Calculated properties

Within DFT (PBEsol), a slab cut parallel to the (101) plane of TlNi$_{2}$S$_{2}$ (≈7 Å thick, S → Te substitution at the outermost S sites) is found to have a density of states within about 0.2 eV of the Fermi level of 1.015 states/eV per atom.

Within DFT (PBE), the Al$_{6}$Co(001) surface (Immm, no. 71) (slab thickness = 9.8 Å) is found to have a density of states within about 0.2 eV of the Fermi level of 0.314 states/eV per atom.

The (110) surface of VTaC2 (P4/mmm) (8.7 Å film) was studied in DFT (PBEsol), where its density of states within about 0.2 eV of the Fermi level equals 0.527 states/eV per atom.

Within DFT (PBEsol), the NiPtGeSi(110) surface (P4mm, no. 99) (slab thickness = 4.7 Å) is found to have a density of states within about 0.2 eV of the Fermi level of 0.311 states/eV per atom.